DFT results

amorphous gallium-zinc oxide (2:1 Ga:Zn), O atom (bonded to 3 Ga; 2.56 Å from the defect) at interstitial H (charge -1; as H on metal; nearest metals Zn at 1.6 Å, Ga at 1.8 Å, Ga at 2.9 Å, Zn at 3.1 Å and Zn at 3.2 Å) | r2SCAN (remark: not checked against measurements; a learned potential made the glass; usually not the lowest form at this charge; without the cell's charged background, about 0.2 eV higher per unit of positive charge; with the core hole its sign may differ) | initial-state O 1s binding-energy shift (relative to its element's mean in the defect-free film) 0.08 eV | initial-state O 1s binding-energy shift (relative to the same atom without the defect) -0.17 eV
surface reaction SiH2I2(ad) → SiHI2(ad) + H(ad) on the Si termination of C54-TiSi2(111) in the presence of 8.8 preadsorbed Br atoms per nm², lateral cell area: 1.36 nm² | optB88-vdW//rev-vdW-DF2 (remark: the same calculation in rev-vdW-DF2 missed its lab check on clean surfaces' barriers; the layer has a lower arrangement that the search missed; the barrier may be too high, as the path starts above the reactants' lowest state; the surface itself rearranges; counts from the reactant's rearranged layer; the top may be too high, as its layer is in a higher form than the reactant's; the search may have missed a lower arrangement of the layer; may include a further rebuilding of the surface; the layer is metastable) | energy of the transition state relative to the gas-phase reactant 1.57 eV
amorphous In-Zn oxide (In:Zn = 1:5), O atom (bonded to 4 Zn; 1.80 Å from the defect) at interstitial H (charge -1; as a hydroxyl; nearest metals Zn at 2.5 Å, Zn at 2.5 Å, Zn at 2.6 Å, Zn at 2.7 Å and In at 2.9 Å) | r2SCAN (remark: not checked against measurements; a learned potential made the glass; it may ionize in a larger cell; metals trap two of the electrons, and in HSE06 such forms are almost never as stable as charge +1; includes a lasting rearrangement of the glass; without the cell's charged background, about 0.2 eV higher per unit of positive charge; with the core hole its sign may differ) | initial-state O 1s binding-energy shift (relative to its element's mean in the defect-free film) 0.13 eV | initial-state O 1s binding-energy shift (relative to the same atom without the defect) 0.13 eV
amorphous In-Ga-Zn-O (In:Ga:Zn = 3:2:1), O atom (neighbours Ga at 1.85 Å (which has 4 O), Ga at 2.00 Å (4 O), In at 2.21 Å (6 O), In at 2.32 Å (5 O); 3.21 Å from the defect) at interstitial H (charge -1; as H on metal; nearest metals In at 1.8 Å, In at 1.9 Å, Ga at 2.9 Å, Ga at 3.0 Å and Ga at 3.1 Å) | r2SCAN (remark: not checked against measurements; a learned potential made the glass; usually not the lowest form at this charge; includes a lasting rearrangement of the glass; without the cell's charged background, about 0.2 eV higher per unit of positive charge; with the core hole its sign may differ) | initial-state O 1s binding-energy shift (relative to its element's mean in the defect-free film) 0.45 eV | initial-state O 1s binding-energy shift (relative to the same atom without the defect) 0.47 eV
single Sb adatom at a close-packed step on vicinal Cu(100) | PBEsol | energy at the step's foot relative to the terrace -0.347 eV
a shorted capacitor of wurtzite Al0.67Sc0.33N (0001) on Pt(111) and under Zr-ended ZrN(111), 8 cation planes thick, ordered alloy with zigzag chains of the rarer cation, fcc Pt and rock-salt ZrN strained to fit the film, abrupt single-domain model, polarized away from the top interface | r²SCAN+rVV10 (remark: the same calculation in HSE06 missed its lab check) | electron barrier (interface that the polarization points away from) 0.99 eV | electron barrier (interface that the polarization points toward) 2.26 eV | hole barrier (interface that the polarization points away from) 2.40 eV | hole barrier (interface that the polarization points toward) 1.14 eV
Sn substituting for one Si atom at a depth of 0.4 Å in Si-terminated ZrSi2(021), c < a < b setting | r²SCAN+rVV10 on rescaled rev-vdW-DF2 geometries (remark: the same calculation in rev-vdW-DF2 missed its lab check on pure metals) | substitution energy (Sn taken from solid α-Sn, Si returned to solid Si) -0.40 eV
aqueous-phase HF2⁻ attack cleaving the B–O linkage of a B(OH)2-OSi(OH)3 cluster representing borosilicate glass, 6 extra explicit H2O, [etchant] = 1 M, associative pathway | ωB97M-V/SMD//B3LYP-D4 (remark: this method missed its lab check; the change with temperature is unreliable) | Gibbs energy barrier at 80 °C (largest rise from the reactants or any minimum reached first) 44.8 kJ/mol | log10 of the Eyring rate per bond in s⁻¹ (80 °C, 1 mol/L of etchant) 6.2
zero-bias junction of FE Hf0.5Zr0.5O2(001) (Pca2_1) with Ti-terminated TiN(111) on both sides, 8 cation planes thick, ordered alloy, rock-salt TiN strained to fit the film, abrupt single-domain model, polarization counted from cubic fluorite, with Pt in place of the metal of the electrode's first plane at its top interface, polarized away from the top interface, planes counted from the interface that the polarization points away from | r²SCAN+rVV10 (remark: not checked against measurements; an electrode reconstructed; the film became distorted at an interface) | mean cation Bader charge in cation plane 1 2.60 e | mean cation Bader charge in cation plane 2 2.67 e | mean cation Bader charge in cation plane 3 2.67 e | mean cation Bader charge in cation plane 4 2.67 e | mean cation Bader charge in cation plane 5 2.67 e | mean cation Bader charge in cation plane 6 2.65 e
monoclinic HfO2, complex formed by a W dopant on a Hf site and a Zr dopant on a Hf site (WHf–ZrHf), charge +1, spin 1/2, about C1 symmetry, nucleus: Zr with 7 O at 2.04 to 2.29 Å, part of the defect, 3.45 Å from the atom with the most spin | HSE06 (remark: hardly checked against measurements for such a metal; the isotropic part is numerically unsure by about 3 MHz; the isotropic part lacks core polarization) | principal ⁹¹Zr hyperfine value (smallest in size) -1.14 MHz | principal ⁹¹Zr hyperfine value (middle in size) -1.57 MHz | principal ⁹¹Zr hyperfine value (largest in size) -2.01 MHz
amorphous Ga2O3, O atom (neighbours Ga at 1.85 Å (which has 4 O), Ga at 1.88 Å (5 O), Ga at 2.01 Å (5 O)), defect-free, quenched sample 8, 1 eV broadening, energy scale calibrated to ZnO's measured peak | r²SCAN with a full core hole (remark: such values missed their lab check; a learned potential made the glass) | onset of the O K-edge absorption (where the cross-section reaches 0.25 Mb) 533.18 eV | centroid of the O K-edge absorption (over 528 to 548 eV) 538.55 eV | peak energy of the O K-edge absorption (1st of 3 peaks) 534.9 eV | peak energy of the O K-edge absorption (2nd of 3 peaks) 539.8 eV | peak energy of the O K-edge absorption (3rd of 3 peaks) 545.1 eV
monoclinic ZrO2 (P21/c), Cl on O's site next to La on Zr's site, charge +1, spin 1/2, on the O site with 3 Zr at a mean 2.09 Å, about C1 symmetry, nucleus: O with 3 Zr at 2.03 to 2.18 Å, 2.65 Å from the atom with the most spin | HSE06 (remark: this charge is never the stable one) | principal ¹⁷O hyperfine value (smallest in size) -0.41 MHz | principal ¹⁷O hyperfine value (middle in size) -0.66 MHz | principal ¹⁷O hyperfine value (largest in size) -23.3 MHz | core-polarization part of the isotropic ¹⁷O hyperfine coupling 6.28 MHz